Q: What does transition-state theory on rev-vdW-DF2//r2SCAN+rVV10 give for the reaction MoCl5 → MoCl4* + Cl* at a full inhibitor layer of (dimethylamino)dimethyl(octyl)silane (bound by SiMe2(nOct)(NMe2) + H* → SiC10H23* + C2H7N; 2.7 per nm²), less one molecule per cell, on amorphous Al2O3 film surface with an areal OH density of 7.2/nm² (surface cell area 1.11 nm², p = 10 Pa) (remark: not checked against measurements; energies may be too low, as the slab itself rearranged; from a constrained structure, not a true saddle; in the adsorbed product the ligand only bridges to the surface; one patch of a glass that a learned potential made; the product can fall back, so it assumes a further step that takes 1 s; the slab has a lower form; the top may be a constrained point on the way into the layer; with estimated vibrations)?
A: The log10 of the net rate per site in s⁻¹, ignoring competing reactions (250 °C) is -7.9, the log10 of the net rate per site in s⁻¹, ignoring competing reactions (400 °C) is -9.2 and the log10 of the net rate per site in s⁻¹, ignoring competing reactions (550 °C) is -10.1.

Task: estimate the rev-vdW-DF2 result for CH2C(N)NH on Ni/Si-terminated NiSi(111) (remark: this method missed its lab check).
Answer: formation energy (against CH4(g), NH3(g) and H2(g)) 1.44 eV